First-principles data

gaseous WOCl4(OMe2), name: tetrachloro(dimethyl ether)oxotungsten; ωB97M-V//ωB97X-D3(BJ); tungsten 5d content of the orbital containing the added electron in the relaxed negative ion 68 %; chlorine 3p content of the orbital containing the added electron in the relaxed negative ion 29 %; rms radius of the added electron's orbital at the anion equilibrium geometry 1.7 Å
gaseous WS2, name: tungsten disulfide; ωB97M-V//ωB97X-D3(BJ); tungsten 5d content of the orbital containing the added electron in the relaxed negative ion 59 %; sulfur 3p content of the orbital containing the added electron in the relaxed negative ion 24 %; tungsten 6s content of the orbital containing the added electron in the relaxed negative ion 11 %; contribution from outside the free atoms' occupied shells to the extra electron's orbital in the optimised anion 7 %; rms radius of the added electron's orbital at the anion equilibrium geometry 1.7 Å
gaseous WCl5(NH2), name: amidopentachlorotungsten; ωB97M-V//ωB97X-D3(BJ); tungsten 5d content of the orbital containing the added electron in the relaxed negative ion 65 %; chlorine 3p content of the orbital containing the added electron in the relaxed negative ion 28 %; rms radius of the added electron's orbital at the anion equilibrium geometry 1.7 Å
gaseous WF2, name: tungsten difluoride; ωB97M-V//ωB97X-D3(BJ) (remark: a ground state's spin is unsure); tungsten 5d content of the orbital containing the added electron in the relaxed negative ion 83 %; fluorine 2p content of the orbital containing the added electron in the relaxed negative ion 14 %; rms radius of the added electron's orbital at the anion equilibrium geometry 1.3 Å
gaseous WO2(OiPr)2, name: diisopropoxodioxotungsten; ωB97M-V//ωB97X-D3(BJ); tungsten 5d content of the orbital containing the added electron in the relaxed negative ion 64 %; oxygen 2p content of the orbital containing the added electron in the relaxed negative ion 18 %; tungsten 6s content of the orbital containing the added electron in the relaxed negative ion 10 %; contribution from outside the free atoms' occupied shells to the extra electron's orbital in the optimised anion 4 %; rms radius of the added electron's orbital at the anion equilibrium geometry 1.6 Å
gaseous WCl3(NH2), name: amidotrichlorotungsten; ωB97M-V//ωB97X-D3(BJ); tungsten 5d content of the orbital containing the added electron in the relaxed negative ion 71 %; chlorine 3p content of the orbital containing the added electron in the relaxed negative ion 24 %; rms radius of the added electron's orbital at the anion equilibrium geometry 1.7 Å
gaseous WH2Cl3, name: trichlorodihydridotungsten; ωB97M-V//ωB97X-D3(BJ); tungsten 5d content of the orbital containing the added electron in the relaxed negative ion 76 %; chlorine 3p content of the orbital containing the added electron in the relaxed negative ion 21 %; rms radius of the added electron's orbital at the anion equilibrium geometry 1.6 Å